Calculated properties

Q: What does DFT (r2SCAN) give for monoclinic Cs13Ge16MgNa(210) surface (space group P2_1/c) (remark: may be polar)?
A: The E_surf is 0.26 J m-2.

Task: estimate the r2SCAN+rVV10 result for hexagonal GaIn3Ni8TaTe8(10-10) surface (space group P6_3/mmc) (NM calculation).
Answer: E_surf 0.79 J m-2

Q: What does the study of adsorption in HSE06 (starting from r2SCAN's structures) give for orthorhombic As6BeSi3Zn2(010) surface (space group Pna2_1)?
A: The DFT-HSE06 adsorption energy of atomic hydrogen is -0.04 eV.

Task: estimate the DFT (r2SCAN) result for tetragonal BFe4Ge2 (space group I4/mcm).
Answer: G-modulus 69 GPa and E 171 GPa

Task: estimate the hybrid DFT (HSE06) result for orthorhombic silicon carbide (space group Pbam).
Answer: theoretical energy gap 3.19 eV
Measurements on SiC (4H, P63mc) find a band gap of 3.3 eV (indirect).

Q: What does r2SCAN+rVV10 give for ZnAs2O4 (space group P4/mnc)?
A: The ΔHf is -1.33 eV atom⁻¹.

Q: What does DFT (r2SCAN) give for monoclinic BPd5(010) surface (space group P2_1/c)?
A: The r²SCAN adsorption energy E_ads of molecularly adsorbed H2O is -0.54 eV.

Q: What does DFT (r2SCAN) give for orthorhombic Al2Ca3Ge2 (space group Immm)?
A: The ΔHf is -0.61 eV atom⁻¹.

Task: estimate the DFT (r2SCAN) result for Li2O (space group Fm-3m).
Answer: G-modulus 76 GPa and E 177 GPa
When it is measured, the Young's modulus is 140 GPa (ceramic).

Q: What does DFT (r2SCAN) give for tetragonal NiPd3S4 (space group P4_2/m)?
A: The ΔHf is -0.48 eV atom⁻¹.

Task: estimate the DFT (r2SCAN) result for the (110) surface of Fe4Sn2B (space group I4/mcm).
Answer: work function Φ 4.71 eV

Task: estimate the DFT (r2SCAN) result for Ni3GaSb (space group P-6m2).
Answer: G-modulus 70 GPa and E 183 GPa

Q: What does r2SCAN+U give for rhombohedral Mn2NbO6Sc (space group R3)?
A: The G-modulus is 75 GPa and the E is 196 GPa.

Q: What does r2SCAN+rVV10 give for the (10-13) surface of NaTaTe2 (space group P63/mmc)?
A: The E_surf is 0.53 J m-2.

Q: What does DFT (r2SCAN) give for rhombohedral BInSc (space group R-3m)?
A: The volume is 16.5 Å3/atom.

Task: estimate the DFT (r2SCAN) result for tetragonal Ba3F12Y2 (space group P4/mbm).
Answer: magnetization M 0.00 μB per atom

Task: estimate the r2SCANh result for Zn26PtO27 (space group I4/mmm).
Answer: ΔHf -1.49 eV atom⁻¹

Q: What does RPBE give for monoclinic GaMo3Si5(001) surface (space group C2)?
A: The adsorption energy of atomic oxygen at the GGA-RPBE level is -0.66 eV, the adsorption energy of atomic carbon at the GGA-RPBE level is 1.76 eV and the RPBE adsorption energy difference E_ads(C) − E_ads(O) is 2.42 eV.

Q: What does r2SCAN+rVV10 give for tetragonal ordered In0.5Al0.5P(110) surface (space group I-42d)?
A: The ionization potential is 5.76 eV.

Task: estimate the DFT (PBEsol) result for tetragonal GaLaNi (space group P4/nmm).
Answer: ΔHf -0.54 eV atom⁻¹

Q: What does DFT (r2SCAN) give for Pb26TeSe27 (space group I4/mmm)?
A: The mass per unit volume is 7.96 g/cm³, the formation energy with respect to competing phases is 23 meV atom⁻¹ and the cohesion energy is 3.29 eV atom⁻¹.

Q: What does DFT (PBEsol) give for Ba3Cu4Si2 (space group Cmmm) (compare: mixture)?
A: The V0 (PBEsol) is 23.98 Å3/atom and the energy of formation ΔEf (GGA-PBEsol) is -0.128 eV atom⁻¹.

Task: estimate the hybrid DFT (HSE06) result for hexagonal FMn2O12Pb3V3 (space group P6_3/m).
Answer: theoretical energy gap 4.12 eV

Task: estimate the DFT (r2SCAN) result for rhombohedral Bi3In10Ni12Sn (space group R3m) (remark: the magnetic order is undecided).
Answer: magnetization M 0.00 μB per atom